First-principles data

r2SCAN+rVV10 on rescaled rev-vdW-DF2 geometries predicts that the Sc_W defect 2.2 Å below the W(110) surface (remark: the same calculation in rev-vdW-DF2 missed its lab check on pure metals) has a Sc-for-W substitution energy vs. solid scandium and tungsten of 0.29 eV and an energy of segregation from the corresponding site 4.4 Å deep to this site (negative if favorable) of 0.10 eV.

PBEsol on r2SCAN geometries predicts that Nb on Ru's site in amorphous Ru72B28 (mean over sites) (remark: not checked against measurements; a learned potential made the glass) has a ΔE_sub, reference: bulk Nb, bulk Ru of -0.81 eV.

RPBE on r2SCAN geometries gives Zr on Ti's site in amorphous TiSi (mean over sites) (remark: not checked against measurements; a learned potential made the glass) a ΔE_sub, reference: bulk Zr, bulk Ti of -0.12 eV.

BEEF-vdW on rescaled rev-vdW-DF2 geometries predicts that Zr replacing one Ni atom at a depth of 0.7 Å in Ni-terminated δ-Ni₂Si(100) (axis convention b < a < c) (remark: the same calculation in rev-vdW-DF2 missed its lab check on pure metals; the clean slab may be magnetic) has a substitution energy of Zr for Ni relative to solid Zr and ferromagnetic bulk Ni of 0.47 eV.

BEEF-vdW on rescaled rev-vdW-DF2 geometries gives Hf substituted for one N atom 4.8 Å below the N-terminated ε-TaN(10-11) surface (Hf displaced from the lattice site after relaxation) (remark: the same calculation in rev-vdW-DF2 missed its lab check on pure metals; metastable, as a structure with a displaced host atom lies over 1 eV lower) a substitution energy of Hf for N, Hf from solid Hf, N returned to gaseous NH₃ minus 3/2 H₂ of 10.58 eV.

r2SCAN+rVV10 on rescaled rev-vdW-DF2 geometries gives a single Zr-for-Ir substitution 0.8 Å under the terminating Si plane of IrSi(011) (axis convention b < a < c) (remark: the same calculation in rev-vdW-DF2 missed its lab check on pure metals) a Zr-for-Ir substitution energy vs. solid zirconium and iridium of 0.06 eV.

r2SCAN+rVV10 on rescaled rev-vdW-DF2 geometries predicts that Pd in place of one Mo atom 4.6 Å below the Mo(100) surface (remark: the same calculation in rev-vdW-DF2 missed its lab check on pure metals) has a Pd-for-Mo substitution energy vs. solid palladium and molybdenum of 0.90 eV.

rev-vdW-DF2 gives Hf in place of one Si atom 0.4 Å below the Si-terminated ZrSi2(021) surface (axes c < a < b) (remark: this method missed its lab check on pure metals) a Hf-for-Si substitution energy vs. solid hafnium and silicon of 1.58 eV and an energy of segregation from the corresponding site 5.3 Å deep to this site (negative if favorable) of -0.64 eV.

RPBE on rescaled rev-vdW-DF2 geometries predicts that the Zr_Ti defect 1.1 Å beneath the Si/Ti-terminated (0001) surface of Ti₅Si₃ (remark: the same calculation in rev-vdW-DF2 missed its lab check on pure metals) has a Zr-for-Ti substitution energy vs. solid zirconium and titanium of 0.25 eV and an energy of segregation from the corresponding site 3.8 Å deep to this site (negative if favorable) of -0.38 eV.

PBEsol on r2SCAN geometries gives B on Ru's site in amorphous Ru80P20 (mean over sites) (remark: not checked against measurements; a learned potential made the glass) a ΔE_sub, reference: bulk B, bulk Ru of 0.23 eV.

RPBE on rescaled rev-vdW-DF2 geometries gives the Nb_Si defect in the topmost plane of the Si-terminated (110) surface of Mo₃Si (remark: the same calculation in rev-vdW-DF2 missed its lab check on pure metals) a Nb-for-Si substitution energy vs. solid niobium and silicon of 2.13 eV and an energy of segregation from the corresponding site 3.2 Å deep to this site (negative if favorable) of 0.24 eV.

RPBE on rescaled rev-vdW-DF2 geometries predicts that Ir in place of one Al atom in the top plane of the Al/Ir-terminated IrAl(110) surface (remark: the same calculation in rev-vdW-DF2 missed its lab check on pure metals) has an Ir-for-Al substitution energy vs. solid iridium and aluminum of 2.80 eV and an energy of segregation from the corresponding site 4.4 Å deep to this site (negative if favorable) of -1.09 eV.